Formula  Case  Theory  Remark  Result
amorphous In-Ga-Zn-O (In:Ga:Zn = 1:4:1)  Ga atom (bonded to 4 O at 1.80 to 1.89 Å), undefected host, quenched structure no. 6  LAK on r²SCAN geometries  such values missed their lab check; a learned potential made the glass; the sign means little, as η is near 1  ⁷¹Ga NMR quadrupolar coupling parameter C_Q 11.2 MHz
amorphous In-Ga oxide (In:Ga = 1:2)  Ga atom (bonded to 4 O; 3.84 Å from the defect) at an O vacancy holding one H (charge -1; as H on metal; the missing O was bonded to 3 Ga; nearest metals Ga at 1.6 Å, In at 2.2 Å, Ga at 2.3 Å, Ga at 2.9 Å and Ga at 3.4 Å)  LAK on r²SCAN geometries  such values missed their lab check; a learned potential made the glass; metals trap two of the electrons, and in HSE06 such forms are almost never as stable as charge +1  ⁷¹Ga NMR quadrupolar coupling parameter C_Q 17.6 MHz
a-GaZnO (Ga:Zn = 2:1)  Ga atom (neighbours O at 1.78, 1.80 and 1.80 Å; nearest metal Zn at 2.99 Å; 2.55 Å from the defect) at an O vacancy (charge +2; the missing O was bonded to 3 Ga and 1 Zn; nearest metals Ga at 2.4 Å, Ga at 2.4 Å, Ga at 2.5 Å, Zn at 2.7 Å and Zn at 3.0 Å)  LAK on r²SCAN geometries  such values missed their lab check; a learned potential made the glass; includes a lasting rearrangement of the glass  ⁷¹Ga NMR quadrupolar coupling parameter C_Q 56.9 MHz; EFG asymmetry parameter η 0.39
a-InGaO (In:Ga = 1:5)  Ga atom (bonded to 4 O; 3.33 Å from the defect) at interstitial H (charge -1; as a hydroxyl; nearest metals In at 2.5 Å, Ga at 2.6 Å, Ga at 2.6 Å, In at 3.0 Å and Ga at 3.2 Å)  HSE06 on r²SCAN geometries  such values missed their lab check; a learned potential made the glass; metals trap two of the electrons, and in HSE06 such forms are almost never as stable as charge +1  ⁷¹Ga NMR quadrupolar coupling parameter C_Q -21.0 MHz
glassy Ga2O3  Ga atom (bonded to 4 O; 3.74 Å from the defect) at interstitial H (charge +1; as a hydroxyl; nearest metals Ga at 2.5 Å, Ga at 2.5 Å, Ga at 2.8 Å, Ga at 2.9 Å and Ga at 3.2 Å)  r²SCAN  such values missed their lab check; a learned potential made the glass; includes a lasting rearrangement of the glass; the sign means little, as η is near 1  ⁷¹Ga NMR quadrupolar coupling parameter C_Q 21.3 MHz; EFG asymmetry parameter η 0.99
amorphous Ga-Zn oxide (Ga:Zn = 5:1)  Ga atom (bonded to 5 O; 3.54 Å from the defect) at an O vacancy (charge +2; the missing O was bonded to 3 Ga; nearest metals Ga at 1.9 Å, Ga at 2.2 Å, Ga at 2.3 Å, Ga at 3.0 Å and Ga at 3.5 Å)  LAK on r²SCAN geometries  such values missed their lab check; a learned potential made the glass  ⁷¹Ga NMR quadrupolar coupling parameter C_Q -14.5 MHz
amorphous In-Ga oxide (In:Ga = 1:1)  Ga atom (bonded to 4 O; 3.70 Å from the defect) at an O vacancy holding one H (charge +1; as H on metal; the missing O was bonded to 3 Ga; nearest metals Ga at 1.7 Å, Ga at 2.0 Å, Ga at 2.3 Å, Ga at 3.3 Å and In at 3.5 Å)  LAK on r²SCAN geometries  such values missed their lab check; a learned potential made the glass  ⁷¹Ga NMR quadrupolar coupling parameter C_Q 16.3 MHz
a-GaZnO (Ga:Zn = 1:1)  Ga atom (bonded to 4 O; to 5 O without the defect; 2.17 Å from the defect) at an O vacancy (charge +2; the missing O was bonded to 2 Ga and 2 Zn; nearest metals Ga at 2.2 Å, Zn at 2.4 Å, Zn at 2.5 Å, Ga at 2.6 Å and Ga at 3.2 Å)  LAK on r²SCAN geometries  such values missed their lab check; a learned potential made the glass  ⁷¹Ga NMR quadrupolar coupling parameter C_Q -10.8 MHz